Computed values

compound & system & functional & remark & shortest Ni–Al bond [angstrom] & Ni-Al bond length (max) [angstrom] & shortest Ni–Ni bond [angstrom] & length of the longest nickel–nickel bond [angstrom] & r(Ni_surf–I_ads) [angstrom] \\
\hline
bare NiAl(110) & surface Ni atom (bonded to 6 Al and 4 Ni, and to I of the adsorbate; level with the adsorbate-free surface's top heavy atom) beside intact adsorbed SiI4, coverage 1.08 per nm² & r²SCAN+rVV10 & at best metastable, as a reacted form is lower & 2.47 & 2.53 & 2.86 & 2.90 & 2.66 \\